Calculated properties

Calculations on O6 Sr2 Ta1 Tl1 in Fm3̄m with r2SCAN yield a crystal density of 7.597 g/cm3, a mean nearest-neighbor separation of 2.184 Å, a unit cell dimension a of 8.311 Å and a mean distance d_avg of the 12 nearest atoms from the Sr site of 2.940 Å.
With revTPSS, we obtain for Ge1 Si2 in Imma (uniaxial strain ε = +0.5% along [010]) a total energy per atom referenced to zero strain of 0.234 meV atom⁻¹ and a σ_uniaxial (tensile > 0) of 0.733 GPa.
Calculations on C1 Hf2 N1 Ti2 in Cmmm with OFR2 yield a formation energy from the elements of -1.09 eV atom⁻¹.
With LDA (VWN), we obtain for Co1 Ir1 Nb1 in P6₃/mmc (uniaxial strain ε = +1.2% along [112̄0]) a density of states N(E) averaged over approximately EF ± 0.2 eV of 0.798 states/eV per atom.
With HSE06, we obtain for Ag2 S2 Sr1 in I4₁/amd (uniaxial strain ε = +2% along [110]) a calculated minimum direct band gap of 3.005 eV, a total energy per atom referenced to zero strain of 1.002 meV atom⁻¹ and a σ_uniaxial (tensile > 0) of 0.657 GPa.
Calculations on ordered GaTeBr₀.₅I₀.₅ in Cm with optPBE-vdW yield a directional harmonic mean hole mass ⟨1/mh*⟩⁻¹ of 0.407 m0, a G_Hill of 6.84 GPa, a Young's modulus (Voigt–Reuss–Hill average) of 17.37 GPa and a Poisson's ratio (Voigt–Reuss–Hill average) of 0.269.
Calculations on BaPd3Ga2 in P6/mmm with AM05 yield a V/N of 18.8 Å³/atom.
With r²SCANh, we obtain for Al2 N1 P1 in P3m1 a calculated electronic band gap of 0.74 eV.
Calculations on ordered Ti₀.₅Zr₀.₅GeSi in F222 with PET-MAD-S 1.6 (machine-learned potential) yield a V/N of 16.3 Å³/atom.
With optB88-vdW, we obtain for LaCo4Al3 in R-3m a V/N of 14.8 Å³/atom.
With HSE06, we obtain for Ge2 Mo1 Ni2 Pd1 in P4mm (uniaxial strain ε = -1% along [001]) a calculated electronic band gap of 0.00 eV.
With PBEsol, we obtain for ordered LuTe₀.₅S₀.₅ in R3m (remark: without LO-TO splitting) a highest optical phonon frequency at Γ of 314 cm⁻¹.